First-principles data

At the PBE+D3(BJ) level, zirconium ditelluride in #164 (+2% biaxial strain in the (0001) plane) shows a lowest optical phonon at the zone centre (negative if imaginary) of 100.7 cm⁻¹.
At the PET-OMAD-S (machine-learned potential) level, SnBi2Te4 in I-4m2 shows a volume of 33.9 Å³/atom.